DFT results

DFT-PBEsol gives the Σ7 (321)[-111] symmetric tilt grain boundary in fcc Au (44-site bicrystal, 5.1 Å wide at its narrowest, GBs every 12 Å, 450 eV basis cutoff, strained along the GB normal at 0 K with lateral lattice constants fixed, ε = 0 at the pristine bicrystal length, positive = tensile) (remark: not fully relaxed) a normal stress (at 24% strain) of 8.8 GPa.

DFT-PBEsol gives pristine fcc Cu (minimal cell that admits no slip, under tension along the (221) plane normal at 0 K, no transverse strain or shear, positive stress means tension) a normal stress (at 18% strain) of 23.1 GPa, a normal stress (at 21% strain) of 23.8 GPa, a normal stress (at 24% strain) of 24.2 GPa, a normal stress (at 25.5% strain) of 24.2 GPa, a normal stress (at 26.25% strain) of 24.2 GPa and a normal stress (at 27% strain) of 24.1 GPa.